Calculations on VNb$_2$CN$_2$ (I4/mmm) with GAM yield a heat of formation of -0.23 eV atom⁻¹.
Calculations on GaAl$_4$BN$_6$ (Cm) with r2SCAN yield a heat of formation of -1.27 eV atom⁻¹.
When Pd3Si (Pnma) is measured, the formation enthalpy is -253 kJ/mol (298 K). With MACE-MPA-0 (machine-learned potential), we obtain for Pd$_3$Si (Pm$\bar{3}$m) a heat of formation of -0.40 eV atom⁻¹.
Calculations on InGa$_2$Al$_2$Sb$_5$ (Imm2) with rSCAN (remark: doubtful: it includes the strain energy of another functional's geometry) yield a heat of formation of -0.24 eV atom⁻¹.
With WC, we obtain for CdHgSeS (Cc) (remark: doubtful: it includes the strain energy of another functional's geometry) a heat of formation of -0.40 eV atom⁻¹.
With LDA, we obtain for MgCu$_3$S$_2$Te$_2$ (R3m) (remark: doubtful: it includes the strain energy of another functional's geometry) a heat of formation of -0.29 eV atom⁻¹.
With PET-OMat-S (machine-learned potential), we obtain for Cd$_2$Hg$_2$S$_3$Te (Pc) a heat of formation of -0.35 eV atom⁻¹.
Calculations on BiPTe$_2$I$_2$ (Pm) with N12 (remark: doubtful: it includes the strain energy of another functional's geometry) yield a heat of formation of -0.12 eV atom⁻¹.
With PET-OMat-S (machine-learned potential), we obtain for AgPb$_2$Br$_5$ (C2/c) a heat of formation of -0.90 eV atom⁻¹.
Calculations on W$_3$SSe$_5$ (P3m1) with rev-vdW-DF2 (remark: doubtful: it includes the strain energy of another functional's geometry) yield a heat of formation of -0.34 eV atom⁻¹.
With PET-OMat-S (machine-learned potential), we obtain for Ta$_2$WRu$_2$ (I4mm) a heat of formation of -0.10 eV atom⁻¹.
With AM05, we obtain for Pb$_5$SSe$_3$Te (R3m) (remark: doubtful: it includes the strain energy of another functional's geometry) a heat of formation of -0.49 eV atom⁻¹.
Calculations on Ca$_2$HgZnS$_4$ (R3m) with vdW-DF2 yield a heat of formation of -1.53 eV atom⁻¹.
Calculations on Mg$_2$AgGaSe$_4$ (I$\bar{4}$2m) with PBEsol yield a heat of formation of -0.81 eV atom⁻¹.
With HSE06, we obtain for HfWTi$_2$C$_4$ (Pmmm) a heat of formation of -0.76 eV atom⁻¹.
With rVV10, we obtain for TiSnPtS$_6$ (P3m1) a heat of formation of -0.78 eV atom⁻¹.
Calculations on InGa$_2$AlP$_4$ (I$\bar{4}$) with PET-OMat-S (machine-learned potential) yield a heat of formation of -0.42 eV atom⁻¹.
Calculations on AuGaTe$_2$ (P3m1) with SOGGA11 (remark: doubtful: it includes the strain energy of another functional's geometry) yield a heat of formation of 0.02 eV atom⁻¹.
Calculations on SrAu$_2$AgAl$_2$ (P$\bar{3}$m1) with SevenNet-l3i5 (machine-learned potential) yield a heat of formation of -0.49 eV atom⁻¹.
With LAK, we obtain for NbCdCl$_4$ (C2/m) (remark: doubtful: it includes the strain energy of another functional's geometry) a heat of formation of -1.28 eV atom⁻¹.
Calculations on LaRu$_2$SiP (I4mm) with revTPSS yield a heat of formation of -1.01 eV atom⁻¹.
Calculations on Ba$_4$O$_3$ (P$\bar{4}$3m) with MACE-MPA-0+D3(BJ) (machine-learned potential) yield a heat of formation of -2.19 eV atom⁻¹.
Calculations on ordered BaS$_{0.25}$Se$_{0.75}$ (Cmmm) with PBEsol+D3(BJ) (remark: doubtful: it includes the strain energy of another functional's geometry) yield a heat of formation of -2.10 eV atom⁻¹.
With HSE06, we obtain for Ga3AlAs4 (P3m1) (remark: doubtful: it includes the strain energy of another functional's geometry) a heat of formation of -0.50 eV atom⁻¹.
Calculations on VZr$_3$Ti$_2$N$_6$ (P$\bar{3}$m1) with r2SCAN+SOC yield a heat of formation of -1.75 eV atom⁻¹.
Calculations on Ti$_2$PdSi$_2$ (Immm) with RPA@r2SCAN yield a heat of formation of -0.70 eV atom⁻¹.
Calculations on ZrSi3C4 (P-4m2) with r2SCAN yield a heat of formation of -0.17 eV atom⁻¹.
With r2SCAN+D3(BJ), we obtain for Fr$_3$LaF$_6$ (I4/m) (remark: doubtful: it includes the strain energy of another functional's geometry) a heat of formation of -3.48 eV atom⁻¹.
With MACE-MPA-0 (machine-learned potential), we obtain for TaNbNi (Ima2) a heat of formation of -0.21 eV atom⁻¹.
With HSE06, we obtain for Pt$_2$In$_2$B (Immm) a heat of formation of -0.31 eV atom⁻¹.
Calculations on Cd4Br3Cl5 (Pm) with PET-OMAD-S+D3(BJ) (machine-learned potential) yield a heat of formation of -1.13 eV atom⁻¹.
With r2SCAN+SOC, we obtain for ScCu2Ga3 (P6/mmm) a heat of formation of -0.31 eV atom⁻¹.